CoTeI (#59) (+1.6% uniaxial strain along [100]) was studied in r²SCAN+rVV10, where its longest distance from I to its first shell of neighbours equals 2.602 Å and its mean transverse strain equals -0.505 %.

NaLiZrF₆ (#149) was studied in DFT (PBEsol), where its volume equals 13 Å³/atom.

Within DFT (PBEsol), BaZnTiSe₄ (#125) is found to have an elastic Debye temperature of 202.7 K.

Sc₄BiSb₃S₄ (#107) was studied in PET-OMat-S (machine-learned potential), where its lowest optical phonon at the zone centre (negative if imaginary) equals 46.23 cm⁻¹.

Within optB88-vdW, FeGa₂Se₄ (#111) (remark: not the ground state; doubtful: it includes the strain energy of another functional's geometry) is found to have a formation energy of -0.4 eV/atom.

Within DFT (PBEsol), LuNa₂GaS₄ (#82) is found to have an elastic constant C33 of 22.94 GPa, an elastic constant C44 of 12.43 GPa, a Poisson's ratio (Hill average) of 0.382, a longitudinal speed of sound in a polycrystal of 3.232 km/s, a transverse speed of sound in a polycrystal of 1.410 km/s and an elastic Debye temperature of 161.4 K.

Within HISS, ordered Ta₁.₅Nb₂.₅Pt (#38) (+1.2% shear strain between [010] and [100]) is found to have a density of states within about 0.2 eV of the Fermi level of 0.782 states/eV per atom, an energy relative to the unstrained cell of 0.493 meV/atom and a shear stress of 0.563 GPa.

Within PET-OMat-S (machine-learned potential), cubic ZrPt₃ (remark: without LO-TO splitting) is found to have a highest zone-center phonon frequency of 165 cm-1.

Within rVV10, WTi₃SSe₇ (#156) (on the lattice of WMo3SSe7) (remark: without LO-TO splitting) is found to have a highest zone-center phonon frequency of 376 cm-1.

Within MACE-MPA-0 (machine-learned potential), TlInRuH₆ (#149) is found to have an elastic constant C44 of 11.04 GPa, a Poisson's ratio (Hill average) of 0.328, a longitudinal speed of sound in a polycrystal of 3.407 km/s, a transverse speed of sound in a polycrystal of 1.723 km/s and an elastic Debye temperature of 245.2 K.

Within DFT (r2SCAN), ordered In₀.₂Ga₀.₈As (#44) is found to have a lowest optical phonon at the zone centre (negative if imaginary) of 55.41 cm⁻¹, a mean lattice thermal conductivity at 300 K of 21.11 W/(m K) and a mean lattice thermal conductivity at 300 K with a single isotope of each element of 21.33 W/(m K).

YAlO₃ (#167) (+1.2% biaxial strain in the (0001) plane) was studied in hybrid DFT (HSE06), where its strain normal to the (0001) plane equals -0.563 %.

Within DFT (PBEsol), Sc2InN3 (Pmmm) (remark: without LO-TO splitting) is found to have a highest zone-center phonon frequency of 613 cm-1.

CsHF (#12) (+0.75% uniaxial strain along [100]) was studied in DFT (r2SCAN), where its static dielectric constant equals 6.

Within DFT (PBEsol), Nb4VCrC2N4 (Cm) (+3% biaxial strain in the (100) plane) is found to have a density of states within about 0.4 eV of the Fermi level of 0.409 states/eV per atom, an energy relative to the unstrained cell of 37.28 meV/atom and a mean in-plane stress, positive in tension of 19.30 GPa.

Within hybrid DFT (HSE06), Y₂IrPdC (#123) is found to have a volume of 19 Å³/atom.

Cd₃HgSe₃Te (#8) was studied in Stillinger-Weber (force field), where its volume equals 29 Å³/atom.

Within HSE12, HfNb4 (R-3m) is found to have a density of states within about 0.2 eV of the Fermi level of 1.004 states/eV per atom, a shear modulus (Hill average) of 36.09 GPa, a Young's modulus (Hill average) of 100.7 GPa, an elastic constant C11 of 203.9 GPa, an elastic constant C12 of 126.5 GPa and an elastic constant C13 of 143.6 GPa.

Ni₂CuAg₅ (#10) was studied in DFT (PBEsol), where its mean distance from Cu to its 12 nearest neighbours equals 2.767 Å and its mean distance from Ag to its 12 nearest neighbours equals 2.744 Å.

ordered W₀.₅Mo₀.₅Pt (#139) (on the lattice of WMoRh2) was studied in DFT (PBEsol), where its resistivity times mean free path, ρλ (in the basal plane) equals 8.874 10⁻¹⁶ Ω m² and its resistivity times mean free path, ρλ (along c) equals 7.744 10⁻¹⁶ Ω m².

TaIr₅ (#65) (+1.5% biaxial strain in the (001) plane, other dimensions held) was studied in hybrid DFT (HSE06) (remark: without LO-TO splitting), where its highest zone-center phonon frequency equals 205 cm-1.

Within DFT (r2SCAN), CaCu₂InS₄ (#121) is found to have a volume of 20 Å³/atom.

CsCdAs (#129) was studied in DFT (PBEsol), where its bulk modulus equals 21 GPa.

Within SCAN, Ba2AlTaO6 (Fm-3m) (remark: doubtful: it includes the strain energy of another functional's geometry) is found to have a formation energy of -3.4 eV/atom.

Within MACE-MPA-0 (machine-learned potential), ScYInGa (P4mm) is found to have a lowest optical phonon at the zone centre (negative if imaginary) of 90.45 cm⁻¹.

InGa3Al2As6 (Pmm2) was studied in DFT (PBEsol), where its volume equals 24 Å³/atom.

Within r²SCAN+SOC, Hf₂AlGe₂ (#12) is found to have a volume of 18 Å³/atom.

Within DFT (r2SCAN), La3RuZn2 (P4/mmm) (-2.4% biaxial strain in the (001) plane, other dimensions held) is found to have a density of states within about 0.2 eV of the Fermi level of 0.947 states/eV per atom, an energy relative to the unstrained cell of 12.39 meV/atom and a mean in-plane stress, positive in tension of -3.403 GPa.

Ag₂GaBS₄ (#82) was studied in vdW-DF-cx, where its calculated smallest direct gap equals 1.888 eV.

CdZn₂SSe₂ (#8) (+3% uniaxial strain along [100], other dimensions held) was studied in DFT (PBEsol) (remark: doubtful), where its mean electronic relative permittivity equals 7.302 and its long-wavelength refractive index (mean over directions) equals 2.702.

Within DFT (PBEsol), CsNa₂BiBr₆ (#146) is found to have a lowest optical phonon at the zone centre (negative if imaginary) of 29.60 cm⁻¹, a mean electronic relative permittivity of 3.485, a long-wavelength refractive index (mean over directions) of 1.867 and a birefringence (extraordinary less ordinary index) of -0.012.

Xe (#194) (at 3 GPa) was studied in HSE06+D3, where its lattice constant a equals 4.006 Å, its lattice constant c equals 6.541 Å, its density equals 4.797 g/cm³ and its mean distance to the nearest neighbour equals 4.006 Å. In the lab, Xe (fcc, Fm-3m) at ambient pressure shows a density of 3.781 g/cm³ (0 K).